Simulation summary

When SiH3Cl(a) → SiH3(a) + Cl(a) on Si-terminated t-WSi2(112) predosed to a coverage of 6.4 Br atoms/nm² (supercell area of 1.24 nm²) is calculated with RPBE//rev-vdW-DF2 (remark: the surface itself rearranges; the layer has a lower arrangement that the search missed; the layer rearranges into a higher form than its reference, and a lower one may exist; the reactant is unbound in this method, so this means little), the activation barrier from the adsorbed reactant is 2.61 eV.
We ran ωB97X-D3(BJ) on the protonolysis reaction SiH(CH3)3(g) + CH3SH(g) → Si(CH3)3(SCH3)(g) + H2(g) and found that its Si-H distance (reacting bond in the first reactant) is 1.49 Å, its Si-H Mayer bond order (reacting bond in the first reactant) is 0.94, its Hirshfeld charge on the Si in the first reactant is 0.36 e, its H-S distance (reacting bond in the second reactant) is 1.34 Å and its H-S Mayer bond order (reacting bond in the second reactant) is 0.98.
When Si3H8 adsorbed on Si-terminated TaSi2(10-12) precovered with 7.9 Br per nm² (supercell area of 1.53 nm²) is calculated with rev-vdW-DF2 (remark: this method missed its lab check on clean surfaces; the surface itself rearranges; an adsorbed state may be short-lived; it may split as it lands; the layer has a lower arrangement that the search missed; may include a further rebuilding of the surface; the clean surface was searched harder than the layer; it binds differently on the clean surface), the change in adsorption energy from the clean surface (positive if weaker) is 0.74 eV.
When the reaction Cu(acac) + HCl → CuH(acac)Cl in the gas phase (acac: acetylacetonate) is calculated with PBE0-D3(BJ)//ωB97X-D3(BJ) (remark: the same calculation in ωB97M-V missed its lab check on transition metals' reaction enthalpies; a species has a lower, rearranged form; a species is a high-lying triplet, not what would really form), the reaction enthalpy at 298 K is 101.9 kJ/mol.
We ran LAK on r2SCAN geometries on an O atom (bonded to 1 In, 1 Ga and 1 Zn; 3.40 Å from the defect) at an O vacancy holding one H (charge -1; as H on metal; the missing O was bonded to 1 Ga and 2 Zn; nearest metals Zn at 1.6 Å, Ga at 1.6 Å, Zn at 2.6 Å, Zn at 2.7 Å and Zn at 3.4 Å) in amorphous In-Ga-Zn-O (In:Ga:Zn = 2:1:1) (remark: such values missed their lab check; a learned potential made the glass; it may ionize in a larger cell; metals trap two of the electrons, and in HSE06 such forms are almost never as stable as charge +1) and found that its quadrupole coupling C_Q of ¹⁷O is -2.96 MHz.
We ran PBEsol on rescaled r2SCAN geometries on a free-standing 0.6 nm diameter [110] nanowire of TaC (tantalum carbide) in Fm-3m (8 atoms per unit cell, composition Ta4C4) (remark: not checked against measurements) and found that its excess energy over the bulk crystal (0 K) is 1.621 eV/atom and its excess energy per nominal surface area (0 K) is 3.53 J/m².
When gaseous Pd(allyl)(OH) (name: (allyl)(hydroxo)palladium) is calculated with binary-encounter-Bethe (BEB) theory on G0W0 levels//ωB97X-D3(BJ) (remark: not checked against measurements), the electron-impact ionization rate coefficient (Maxwellian electrons, kT = 2 eV) is 6.3e-16 m³/s, the electron-impact ionization rate coefficient (Maxwellian electrons, kT = 3 eV) is 4.4e-15 m³/s, the electron-impact ionization rate coefficient (Maxwellian electrons, kT = 5 eV) is 2.5e-14 m³/s and the electron-impact ionization rate coefficient (Maxwellian electrons, kT = 10 eV) is 1.2e-13 m³/s.
When the band of the symmetric Ru-C stretch of CH bonded to two C and Ru (one mode per cell) at the reacting site after the step RuCp2 → Ru(C5H5)* + C5H5* on clean (111) surface of iridium (1.0 nm² surface cell) is calculated with rev-vdW-DF2 (remark: not checked against measurements; the product may have lower forms), the infrared intensity (per cell, field normal to the surface) is 1.1 km/mol.
When the gas-phase ion-pair formation e⁻ + YEt2(OH) → YEt2⁺ + OH⁻ + e⁻ is calculated with PBE0-D3(BJ)//ωB97X-D3(BJ) (remark: not checked against measurements), the thermochemical threshold energy at 0 K is 8.89 eV.
When the vapor-phase conversion of Ga(CH3)3 and GeH4 into GaH(CH3)2 and GeH3CH3 by exchange of ligands is calculated with PBE0-D3(BJ)//ωB97X-D3(BJ) (remark: not checked against measurements), the activation enthalpy at 298 K (from separated reactants, singlet path) is 121.2 kJ/mol.
When an O atom (bonded to 2 Ga and 1 Zn; 2.90 Å from the defect) at an O vacancy (charge +2; the missing O was bonded to 1 Ga and 2 Zn; nearest metals Zn at 2.2 Å, Ga at 2.7 Å, Zn at 2.8 Å, Zn at 3.0 Å and Ga at 3.5 Å) in InGaZnO4 quenched into the amorphous state at 3 K ps⁻¹ is calculated with LAK on r2SCAN geometries (remark: such values missed their lab check; a learned potential made the glass; includes a lasting rearrangement of the glass), the quadrupole coupling C_Q of ¹⁷O is 4.43 MHz.
We ran optB86b-vdW on r2SCAN geometries on Ni migration by the interstitial mechanism in NbN in P-6m2 (remark: not checked against measurements) and found that its migration barrier (within the (001) plane) is 3.80 eV, its upper bound on the migration barrier (in all three dimensions) is 3.99 eV and its solution energy at the highest saddle (against bulk Ni) is 9.58 eV.